Calculated properties

Q: What does GGA-PBEsol give for In at the Σ17 (530)/[001] STGB of body-centered cubic Mo (one solute atom per 0.87 nm²) (remark: only its sign in r2SCAN was checked against measurements)?
A: The Rice-Wang ΔW_sep per solute, no solute migration to a better surface site after cleavage (< 0 embrittling) is -1.33 eV.

Q: What does r2SCAN+rVV10 give for lead- and tantalum-doped TiO2 anatase (1 Pb and 2 Ta in place of titanium in 16 formula units) (lowest arrangement found, stress-free) (remark: this method missed its lab check; the rutile cell can't hold a distortion that may lower it; these methods wrongly put other TiO2 phases below rutile)?
A: The relative phase energy E − E(rutile) is -3.2 meV per formula unit.

Task: estimate the r2SCAN+rVV10 result for a Cl atom (bonded to Zr) of intact adsorbed ZrCl4 on bare (001) surface of monoclinic HfO2 (coverage 0.95 per nm²) (remark: the surface is metastable, as it has a lower form; partly dissociated, with a bond stretched by over 18%; a bond of the surface opens).
Answer: length of the Cl–Zr bond 2.37 Å and z coordinate relative to the highest non-hydrogen atom of the slab without adsorbate 3.8 Å

Q: What does HSE give for titanium-site magnesium (Mg_Ti) in anatase titanium dioxide [I4_1/amd, No. 141] (net spin 1 μB at charge +1 and 0 μB at charge 0) (remark: the same atoms are lower as another defect; from an extrapolated curve; such barriers missed their lab check, and real ones can be far lower)?
A: The non-radiative electron-capture barrier by Marcus theory, starting from charge state +1 is 0.37 eV.

Task: estimate the r2SCAN+rVV10 result for a vacuum-separated Hf0.5Zr0.5O2 (001) slab containing 6 cation layers and constructed from the monoclinic structure (space group P21/c) (Hf and Zr in alternate planes, 2×1 cell, bare, doped with 2 La for Hf and 1 O vacancy per 53 Å² cell, dopants in the second cation layer at the face with the lower vacuum level before doping) (remark: not checked against measurements; the doped film is only metastable).
Answer: La doping energy ΔE with uptake of La2O3 (hexagonal) and release of HfO2 (monoclinic) 0.457 eV per La and Δ(ΔE_vac) on doping (higher minus lower vacuum-level face of the undoped film) 0.82 eV

Q: What does GGA-PBEsol give for Sn substitution for Ni at the coincidence-lattice interface between NiAl(110) and O-terminated α-quartz SiO2(0001) (one solute atom per 1.74 nm², matched at 15:8 surface cells, rotated by 30°, SiO2 strained by 2.9% and 0.8%) (remark: not checked against measurements; an idealized interface, with no sites tried inside the SiO2; the partner has distorted)?
A: The minimum segregation energy over all sites, relative to a substitutional site in bulk NiAl (negative if bound) is -4.16 eV.

Task: estimate the r2SCAN+rVV10 on r2SCAN geometries result for an Rh atom inserted into amorphous TeO2 (charge +3, Fermi level at mid-gap, mean over cells' lowest sites) (remark: not checked against measurements; a learned potential made the glass).
Answer: insertion energy relative to bulk Rh 1.59 eV and E_sol vs. isolated Rh atom -4.20 eV

Q: What does PBEsol + non-self-consistent spin-orbit coupling on rescaled r2SCAN geometries give for a free-standing 1.17 nm thick (01-11) film of Ta2N [P-3m1] (15 atomic layers, both faces Ta-terminated and cut 0.18 Å above the next N layer, 300 K, current along [2-1-10]) (remark: not checked against measurements)?
A: The ballistic Landauer conductance per unit width at μ − EF = -0.2 eV is 7.09 G₀/nm, the ballistic Landauer conductance per unit width at μ − EF = -0.1 eV is 7.12 G₀/nm, the ballistic Landauer conductance per unit width at μ − EF = +0.1 eV is 8.52 G₀/nm and the ballistic Landauer conductance per unit width at μ − EF = +0.2 eV is 9.44 G₀/nm.

Task: estimate the r²SCAN result for an In atom (bonded to 6 O; 3.28 Å from the defect) at interstitial H (charge +1; as a hydroxyl; nearest metals In at 2.5 Å, In at 2.5 Å, In at 2.7 Å, Zn at 3.0 Å and In at 3.3 Å) in amorphous In-Ga-Zn oxide (In:Ga:Zn = 2:1:2) (remark: such values missed their lab check, which had only other elements; a learned potential made the glass).
Answer: ¹¹⁵In nuclear quadrupole coupling constant (C_Q) -144 MHz and EFG asymmetry parameter η 0.15

Task: estimate the r²SCAN result for Cu in an interstitial site at the As core of the perfect 60° dislocation in cubic aluminum arsenide [F-43m, No. 216] (Burgers vector 1/2⟨110⟩, line along ⟨110⟩, glide plane (111), core structure: glide set, with a 5/7 ring and a single period, one defect per 16.1 Å of line) (remark: this method missed its lab check in Si; includes the potential of a charged line, which depends on the cell).
Answer: Eb to the dislocation (Eb > 0 attractive), EF − E_VBM = 0.41 eV 1.26 eV and Eb to the dislocation (Eb > 0 attractive), EF − E_VBM = 1.35 eV 1.31 eV

Q: What does ωB97M-V//ωB97X-D3(BJ) give for Ir(Me-amd)(CO)2 + Cl → Ir(CH3NC(CH2)NCH3)(CO)2 + HCl in the gas phase (Me-amd: N,N'-dimethylacetamidinate) (remark: this method missed its lab check on activation energies)?
A: The enthalpy of the doublet transition state relative to the separated reactants at 298 K is -21.4 kJ mol⁻¹.

Q: What does GGA-PBEsol give for randomly distributed Zn_W substitutional defects in cubic tungsten [Im-3m, No. 229] (3.0 per 100 lattice sites)?
A: The mass per unit volume is 19.3 g/cm^3 and the ΔV/V0 vs. the defect-free crystal with equal site count (uncertainty ≥ 0.5 percentage points) is -0.4 %.

Q: What does harmonic transition-state theory on r2SCAN+rVV10//rev-vdW-DF2 give for Cl transfer to the surface (SiHCl3* → SiHCl2* + Cl*) on the Si-terminated CoSi2(111) slab with a preadsorbed Co layer of 5.4 atoms nm⁻² (1.12 nm² cell) (remark: the same calculation in rev-vdW-DF2 missed its lab check on clean surfaces' barriers; may include the slab's own magnetism; the program warned about an electronic state; DFT didn't follow the whole path)?
A: The log10 of the reverse reaction rate per site in s⁻¹ at unit coverages and 300 °C is -5.9 and the base-10 logarithm of the reactive sticking coefficient at 300 °C is -0.1.

Q: What does r2SCAN+rVV10 give for Nd/Al co-doped BaTiO3 perovskite (3 Nd replacing Ba and 3 Al replacing Ti per 8 f.u.) (one quasi-random cell, stress-free, space group P1) (remark: not checked against measurements)?
A: The mean bond distance around Ba is 2.799 Å, the minimum first-shell bond length R_min of Ba is 2.698 Å, the ECoN(Ba) is 11.8, the maximum atomic displacement of Ba relative to its ideal position is 0.06 Å, the mean bond distance around Nd is 2.654 Å and the minimum first-shell bond length R_min of Nd is 2.472 Å.

Q: What does HSE06 ΔSCF give for a Si atom (bonded to 1 H at 1.45 Å and 3 O at 1.63 to 1.64 Å; bonded to the added H; 0.2 Å into the amorphous SiO2 from the interface) at interstitial H (charge -1; 0.4 Å into the amorphous SiO2 from the interface) in a stack of amorphous HfO2 on amorphous SiO2 (remark: atoms' shifts narrowly missed their lab check; one small model of the interface; includes a wider rearrangement of the stack; the frozen core made Si's shifts 12% too large in test molecules)?
A: The Si 2p core-level shift (CLS) referenced to the same atom in the defect-free cell is -0.93 eV.

Q: What does r2SCAN+rVV10 give for the reaction SnH4(g) → SnH3* + H* (dissociative adsorption; SnH3 goes to the Ge rest atom and H to the Ge adatom) at an adatom and the nearest rest atom (bare Ge and bare Ge) on clean adatom-covered Ge(111)-(2×2) surface (1.66 nm² cell)?
A: The Sn-Ge bond length of the newly formed bond in the product is 2.61 Å and the H-Ge bond length of the newly formed bond in the product is 1.55 Å.

Q: What does r2SCAN+rVV10//rev-vdW-DF2 give for adsorbed SiH2Cl2 → adsorbed SiH2Cl + adsorbed Cl on Ni/Si-terminated NiSi(111) bearing 0.6 iPr-dad ligands per nm² (1.54 nm² cell, iPr-dad: 1,4-diisopropyl-1,4-diazabutadiene) (remark: not checked against measurements)?
A: The reaction energy relative to isolated adsorbed species, without coadsorbate interactions is -1.60 eV.

Task: estimate the r2SCAN with half a core hole result for an O atom (neighbours Ga at 1.91 Å (which has 5 O), In at 2.07 Å (5 O), In at 2.25 Å (6 O)) in amorphous indium gallium zinc oxide with an atomic ratio of In:Ga:Zn = 10:1:1 (defect-free, quenched sample 6, 1 eV broadening, energy scale calibrated to ZnO's measured peak) (remark: such values missed their lab check; a learned potential made the glass).
Answer: O K-edge onset energy (σ = 0.25 Mb) 531.34 eV, O K-edge absorption centroid position in the 528–548 eV window 538.56 eV, oxygen K-edge absorption peak energy (1st of 3 peaks) 533.4 eV, absorption peak position E_peak at the O K edge (peak 2 of 3) 538.9 eV and O K-edge photoabsorption peak location (no. 3 of 3) 542.3 eV

Task: estimate the harmonic transition-state theory on r2SCAN+rVV10//rev-vdW-DF2 result for the reaction C5H6* → C5H5* + H* on the Al-terminated Ni2Al3(10-11) surface (remark: the same calculation in rev-vdW-DF2 missed its lab check on barriers).
Answer: log10 of the rate constant of the forward reaction in s⁻¹ at 200 °C 6.1, log10 of the rate constant of the forward reaction in s⁻¹ at 300 °C 7.4, log10 of the rate constant of the forward reaction in s⁻¹ at 400 °C 8.3, log10 of the reverse reaction rate per site in s⁻¹ at unit coverages and 300 °C 5.1 and base-10 logarithm of the reactive sticking coefficient at 300 °C 0.0

Q: What does r2SCAN ΔSCF give for a Zn atom (with a share of the trapped electrons; neighbours O at 1.95, 2.23 and 2.27 Å; nearest metal Ga at 2.40 Å; 1.78 Å from the defect) at an O vacancy with one H 2.7 Å away (charge -1; as H on metal; the missing O was bonded to 1 Ga and 2 Zn; the metals nearest to the vacant site are Ga at 1.4 Å, Zn at 1.8 Å, Ga at 2.9 Å, Zn at 3.4 Å and Ga at 3.7 Å) in low-density a-InGaZnO4 model with ρ = 5.53 g·cm⁻³ (remark: not checked against measurements; a learned potential made the glass; metals trap two of the electrons, and in HSE06 such forms are almost never as stable as charge +1; without the cell's charged background, about 0.2 eV higher per unit of positive charge)?
A: The Zn 2p binding energy relative to the average for zinc in the defect-free film is 0.07 eV.

Task: estimate the GGA-PBEsol result for Co-for-Al substitution at the Σ11 (113)[1-10] STGB of L1₂-ordered Al3Sc (1.81 solute atoms per nm²) (remark: the solute's site lies off the boundary plane; the functionals differ on the solute's moment).
Answer: Co dopant magnetic moment 0.50 μ_B

Q: What does r²SCAN give for bulk AlP (F-43m) in which 3.12% of the phosphorus sites are occupied by tellurium (impurity density 7.6×10²⁰ cm⁻³) (periodic array of neutral dopants, at the undoped r2SCAN lattice) (remark: not checked against measurements)?
A: The mean Δa/a0 (free cell) is 0.292 %, the dopant-induced linear strain normalized to dopant density is 3.83 Å³ and the theoretical strain-induced band-gap shift (dopant lattice strain only) is 0.016 eV.

Q: What does B3LYP-D4/C-PCM give for the aqueous cleavage of the Si-H bond of SiH(GeH3)(OH)-H (a cluster model of SiGe) by HF2⁻ (3 further explicit waters, etchant at 1 mol/L, associative path) (remark: this method missed its lab check)?
A: The increase in Gibbs energy at 25 °C across the pair of points setting the barrier in ωB97M-V is 61.7 kJ mol⁻¹.

Q: What does r²SCAN give for an O atom (bonded to 2 In and 2 Zn; to 2 In and 1 Zn without the defect; 2.68 Å from the defect) at an O vacancy (charge +2; the missing O was bonded to 2 In and 2 Zn; nearest metals Zn at 2.1 Å, In at 2.2 Å, In at 2.4 Å, Zn at 3.1 Å and In at 3.8 Å) in amorphous In-Ga-Zn oxide (In:Ga:Zn = 3:1:1) (remark: not checked against measurements; a learned potential made the glass; without the cell's charged background, about 0.2 eV higher per unit of positive charge; with the core hole its sign may differ)?
A: The O 1s binding energy shift without final-state effects, relative to the O average in the defect-free film is 0.25 eV and the defect-induced initial-state shift in the O 1s binding energy of the same atom is 0.44 eV.